Calculated properties

| formula | symmetry | system | theory | remark | result |
|---|---|---|---|---|---|
| TiMo₂C₂ | #63 | - | DFT-r2SCAN | - | magnetic moment 0.00 μB per atom |
| Pt₃B₂S₆ | #175 | - | DFT-r2SCAN | - | volume 23.5 Å³ per atom |
| La3Au3Bi4 | I-43d | temperature: 300, bands: hse06, carriers: holes, doping: 19 | r2SCAN's bands fitted to HSE06's (with spin-orbit coupling) | - | band gap of the bands used, in HSE06 with spin-orbit coupling 0.49 eV |
| CuP₂ | #14 | - | DFT-r2SCAN | - | magnetic moment 0.00 μB per atom |
| LiAl₃B₈ | #191 | - | DFT-r2SCAN | - | density 2.82 g/cm³; energy above competing phases 34 meV/atom; cohesive energy 5.29 eV/atom; states at Fermi level 0.12 per eV per atom |
| TiWN₃ | #44 | - | r2SCAN, from the Fermi surface | - | mean plasma frequency 3.88 eV |
| alpha-MgH₂ | #136 | carriers: electrons | PBEsol, with HSE06's band energies | - | electron mobility from full matrix elements, along the best axis 190 cm²/(V s); electron mobility in the basal plane, where the crystal is tetragonal, trigonal or hexagonal 160 cm²/(V s); electron mobility along c, where the crystal is tetragonal, trigonal or hexagonal 190 cm²/(V s); weighted electron mobility, the mobility times the density-of-states mass to the power 3/2 230 cm²/(V s); momentum relaxation time of electrons 48 fs; size of the Seebeck coefficient with 10¹⁸ electrons per cm³, by that model 460 μV/K |
| Sn2GeSi | I-42d | (110) surface | DFT-r2SCAN | - | surface energy 0.95 J/m² |
| Li₃Ti₄Ir₄CuSi₄ | #215 | temperature: 300 | Boltzmann equation in PET-OMat, on a structure that the potential relaxed and DFT didn't | - | share of the heat-carrying phonons' scattering that is by four-phonon collisions at 300 K by the Boltzmann equation in a learned potential 13.0 %; free path beyond which half of the heat is carried at 300 K by the Boltzmann equation in a learned potential 37.9 nm; lattice thermal conductivity along a at 300 K by the Boltzmann equation in a learned potential 5.79 W/(m K); lattice thermal conductivity along b at 300 K by the Boltzmann equation in a learned potential 5.79 W/(m K); lattice thermal conductivity along c at 300 K by the Boltzmann equation in a learned potential 5.79 W/(m K) |
| Ti₉Si₇ | #121 | - | DFT-PBEsol | - | density 4.47 g/cm³; energy above competing phases 72 meV/atom; states at Fermi level 0.46 per eV per atom |
| Tl₂Ga₃Al₃Te₁₀ | #155 | temperature: 300 | DFT-r2SCAN | - | lattice thermal conductivity along c at 300 K by the Boltzmann equation in r2SCAN 0.62 W/(m K) |
| Lu₂Cu₄O₅ | #11 | - | DFT-r2SCAN | - | theoretical Kane energy of the transition across the least direct gap 0.00 eV |
| Mg₂MnAu₃Sb₃ | #119 | - | r2SCAN+DMFT at 600 K with a fixed double counting | - | resistivity's change with a tenth of the assumed scattering rate 33 %; paramagnet's electronic thermal conductivity at 600 K by DMFT 5.3 W/(m K) |
| Mo2SiAs | P-6m2 | (0001) surface | DFT-r2SCAN | - | work function 5.24 eV |
| ZrMoGe₄ | #123 | - | DFT-PBEsol | - | formation energy -0.35 eV per atom |
| Sc₂IrAl | #225 | - | DFT-r2SCAN | - | shear modulus 58 GPa; Young's modulus 151 GPa |
| CsSnH₃ | #160 | - | DD-r2SCANH with spin-orbit coupling | - | theoretical band gap 2.43 eV |
| A-type Sc₂O₃ | - | - | DFT-r2SCAN | - | magnetic moment 0.00 μB per atom |
| NF₃ | #160 | (10-11) facet | r2SCAN+rVV10 | - | surface energy 0.06 J/m² |
| Mg2W3O8 | P63mc | - | DFT-HSE06 | - | theoretical band gap 3.08 eV |
| KN3H | P1 | - | DFT-HSE06 | without LO-TO splitting | highest zone-center phonon 3597 cm⁻¹ |
| Cu3Sn2Si3P6 | I-43m | - | DFT-HSE06 | - | theoretical least direct gap 0.56 eV |
| Sn₂SiS₄ | #4 | (10-2) facet | r2SCAN+rVV10 | perhaps lowered by a distortion | surface energy 0.29 J/m² |
| ordered BeTe₀.₅Se₀.₅ | #115 | - | HSEsol | - | volume 19.3 Å³ per atom |
| Dy₃Er₃Pb₂B₂ | #38 | - | DFT-r2SCAN | 4f moments left out | magnetic moment 0.14 μB per atom |
| InSnAsSe | R3m | temperature: 300, bands: hse06, carriers: electrons, doping: 19 | strained cells' stresses (r2SCAN+rVV10) | - | longitudinal modulus, as AMSET was given it 45 GPa |
| NiSO₄ | #63 | - | DFT-HSE06 | - | theoretical least direct gap 5.28 eV |
| ZrTi2 | P6/mmm | (11-21) surface | DFT-r2SCAN | - | work function 3.39 eV |
| Zr₅IrSb₃ | #193 | - | DFT-r2SCAN | - | volume 21.4 Å³ per atom |
| MgHf₄TiCo₅Sb₅Te | #156 | - | DFT-r2SCAN | - | shear modulus 69 GPa; Young's modulus 174 GPa |
| MnNiAs | #189 | - | DFT-r2SCAN | - | formation energy -0.40 eV per atom |
| Mg₂RuB₆ | #55 | - | r2SCAN+rVV10 | - | density 4.26 g/cm³; energy above competing phases -38 meV/atom; cohesive energy 5.61 eV/atom; states at Fermi level 0.24 per eV per atom |